cubic TiPdAuIn (space group F-43m, No. 216), at the lattice parameters of TiPdCuIn | HSE | theoretical band gap 0.00 eV
RbRhTe2 (space group R-3m) | LAK | volume 31.0 Å³ per atom
monoclinic Rb₂H₂Te (space group C2/c, No. 15), ε_biax = +0.8% in the (100) plane | DD-RSH-CAM | theoretical smallest direct gap 5.112 eV
MgCd2BeSe4 (space group Pm), on the lattice of MgCd2BeS4 | HSE | theoretical band gap 2.71 eV
monoclinic CdSnO₃ (space group P2₁/m, No. 11) | WC (remark: without LO-TO splitting) | highest zone-center phonon 646 cm⁻¹
cubic V₂Rh (space group Fd-3m, No. 227) | rSCAN | formation energy -0.21 eV per atom
Mg2HfZr7Zn2 (space group I4mm) | GGA-PBEsol | volume 21.0 Å³ per atom
Ag4AuSn (space group C2), -3.6% uniaxial strain along [001] | PET-MAD-S 1.6 (machine-learned potential) (remark: without LO-TO splitting) | highest zone-center phonon 164 cm⁻¹
trigonal Lu₃N₂ (space group P-3m1, No. 164) | HSEsol+SOC | theoretical band gap 0.00 eV
tetragonal TiCu₂Ga (space group P4/mmm, No. 123) | HSE (remark: doubtful: it relaxed to a cell whose proportions differ from the given one's by over 8%) | lowest optical phonon at the zone centre (negative if imaginary) 109.2 cm⁻¹
orthorhombic Pt₅Ag (space group Cmmm, No. 65), at the lattice parameters of Pt₅Cu | r²SCAN | density of states within about 0.2 eV of the Fermi level 0.970 states/eV per atom
monoclinic SrCuInSe₃ (space group P2₁/m, No. 11) | PET-OMAD-S+D3(BJ) (machine-learned potential) | formation energy -0.92 eV per atom
tetragonal Ti₂Ag (space group I4/mmm, No. 139), -2% [100] uniaxial strain | MACE-MPA-0 (machine-learned potential) | volume 17.1 Å³ per atom
trigonal Cd₄Hg₂STe₅ (space group P3m1, No. 156), ε_biax = +2% in the (0001) plane | r²SCAN | strain normal to the (0001) plane -1.677 %
TaTiWMo (space group F-43m) | RPA@r2SCAN | formation energy -0.03 eV per atom
tetragonal Sr₂HfZrO₆ (space group I4/m, No. 87) | r2SCAN+D3(BJ)-ATM | highest zone-centre vibration of the computed cell 824.7 cm⁻¹